r2SCAN gives Al₈Fe₄Sm (space group I4/mmm) a TD-DFT optical penetration depth δ_p at λ = 30.4 nm of 42.1 nm, a TD-DFT optical penetration depth δ_p at λ = 58.4 nm of 29.9 nm, a TDDFT reflectance at 30.4 nm of 0.43 % and a TDDFT reflectance at 58.4 nm of 4.07 %.